DFT results

Formula, Symmetry, Case, Theory, Remark, Result
tetragonal Y₂ScInO, P4/mmm, "neutral oxygen vacancy defect (Vac_O), 30-atom supercell, elemental reference states", MS0, doubtful: it includes the strain energy of another functional's geometry, formation energy 6.65 eV
tetragonal La₂CoAl₈, P4/mmm, "neutral aluminum vacancy defect (Vac_Al) (site 3 of 3), 33-atom supercell", hybrid DFT (HSE06), -, density of states within about 0.4 eV of the Fermi level 0.318 states/eV per atom
Ba2CdBi2, Cmc21, "(100) surface, 5.0 Å film", DFT (r2SCAN), -, calculated band gap 1.18 eV
orthorhombic V₆Cr₄MoIn, Immm, -, DFT-PBEsol, -, bulk modulus 212 GPa
monoclinic CaPS₃, P2₁/c, "antimony atom occupying a sulfur lattice site (Sb_S) (site 2 of 3), 1 of 24 replaced", TASK, "doubtful: differences from other cells or methods may come from unequal k-meshes, smearings or other settings", largest spin moment on one atom 0.343 μB
monoclinic IrBiP, P2₁/c, -, DFT-PBEsol, -, shear modulus (Hill average) 82.96 GPa; Young's modulus (Hill average) 208.9 GPa; Poisson's ratio (Hill average) 0.259; longitudinal speed of sound in a polycrystal 4.574 km/s; transverse speed of sound in a polycrystal 2.608 km/s; elastic Debye temperature 320.0 K
hexagonal Ni₆TiSi₄, P6̄m2, -, MACE-MPA-0 (machine-learned potential), -, elastic constant C44 93.80 GPa; highest zone-centre vibration of the computed cell 386.5 cm⁻¹; Poisson's ratio (Hill average) 0.322; longitudinal speed of sound in a polycrystal 6.281 km/s; transverse speed of sound in a polycrystal 3.216 km/s; elastic Debye temperature 468.3 K
rhombohedral Pb₂TiSnO₆, R3, "bismuth atom occupying a lead lattice site (Bi_Pb) (site 2 of 2), 1 of 8 replaced", r2SCAN+rVV10, -, net spin moment of the cell 1 μB; largest spin moment on one atom 0.199 μB
BaIn2Sb, P4mm, "neutral In-on-Ba antisite, 32-atom cell, from the pure elements", SevenNet-0 (machine-learned potential), doubtful: it relaxed to a cell whose proportions differ from the given one's by over 8%, formation energy 2.15 eV
monoclinic Ti₅Ta, P2/m, -, DFT (r2SCAN), -, calculated band gap 0.00 eV
orthorhombic BaPtBi₃, Pmn2₁, -, DFT (r2SCAN), -, lattice constant a 7.096 Å; lattice constant b 6.659 Å; lattice constant c 6.644 Å; density 10.15 g/cm³; mean distance to the nearest neighbour 2.879 Å; shortest distance between two atoms 2.718 Å
TiNbCo2Al2, Pm, -, DFT (r2SCAN), -, lattice constant a 2.930 Å; lattice constant b 4.254 Å; lattice constant c 6.794 Å; density 6.278 g/cm³; mean distance to the nearest neighbour 2.482 Å; mean distance from Nb to its 12 nearest neighbours 2.786 Å